| crystal | space group | functional | specific surface energy [J m-2] |
|---|---|---|---|
| MnTi2S6(0001) surface | P-3m1, no. 164 | r²SCAN | 0.05 |
| CdAl4Sb4S(101) surface | I-4, no. 82 | r2SCAN+rVV10 | 0.70 |